First-principles data

compound, symmetry, method, result
Rb2CuRhF6, Fm-3m, r2SCAN, NN Rh–F separation 2.04 Å; NN Cu–F separation 2.11 Å; NN Rb–F separation 2.94 Å
Co25Ni4, I-43m, r2SCAN, shortest Co–Co bond length 2.22 Å; NN Co–Ni separation 2.46 Å
Y3Mn4Ge4, Immm, r2SCAN, NN Mn–Ge separation 2.57 Å; NN Y–Ge separation 3.03 Å
TlIn5Cl6, C2/m, r²SCAN+rVV10, NN In–Cl separation 2.89 Å; NN Tl–Cl separation 3.06 Å
C6H7NS, Pc, r²SCAN+rVV10, NN H–N separation 1.04 Å; NN C–H separation 1.08 Å; shortest C–C bond length 1.39 Å; NN C–S separation 1.76 Å
DyPaPo4, Imm2, r²SCAN+rVV10, NN Dy–Po separation 3.13 Å; NN Pa–Po separation 3.16 Å; shortest Po–Po bond length 3.19 Å
Mg3RhAg2, P-3m1, r2SCAN, NN Mg–Ag separation 2.71 Å; NN Mg–Rh separation 2.75 Å
GeSb4Te6S, P-3m1, r²SCAN+rVV10, NN Sb–S separation 2.93 Å; NN Ge–Te separation 2.96 Å; NN Sb–Te separation 2.98 Å